## 4H-SiC, point defect Cd_Si, 4H polytype, charge -1, spin 1/2, on the hexagonal site of Si, about C1 symmetry, nucleus: C with 4 Si at 1.88 to 1.89 Å, 2.87 Å from the atom with the most spin
r2SCAN on HSE06 geometries results
integrated spin magnetization in the atom's Voronoi volume: 0.075 electrons

## monoclinic HfO2 (P21/c), N on O's site next to Zr on Hf's site, charge +2, spin 1/2, on the O site with 3 Hf at a mean 2.08 Å, about C1 symmetry, nucleus: Hf with 7 O at 2.06 to 2.28 Å, 3.09 Å from the atom with the most spin
r2SCAN on HSE06 geometries results
integrated spin magnetization in the atom's Voronoi volume: 0.006 electrons

## monoclinic ZrO2, Ca_Zr-Ti_Zr pair, charge -1, spin 1/2, about C1 symmetry, nucleus: Ti with 6 O at 1.84 to 2.15 Å, part of the defect, 2.83 Å from the atom with the most spin
HSE results
remark: this charge is never the stable one
integrated spin magnetization in the atom's Voronoi volume: -0.023 electrons
spin-up minus spin-down s occupation in the atom's PAW sphere: -0.001 electrons
PAW-sphere p spin population of the atom: -0.002 electrons
d-projected spin magnetization within the atom's PAW sphere: -0.022 electrons

## diamond cubic Si (Fd-3m), Ag on Si's site, charge +1, spin 1, about Cs symmetry, nucleus: Si with 4 Si at 2.35 to 2.36 Å, 6.79 Å from the atom with the most spin, mean of 5 alike
HSE results
remark: the ground state is unsure
integrated spin magnetization in the atom's Voronoi volume: 0.032 electrons
spin-up minus spin-down s occupation in the atom's PAW sphere: 0.002 electrons
PAW-sphere p spin population of the atom: 0.013 electrons
d-projected spin magnetization within the atom's PAW sphere: 0.001 electrons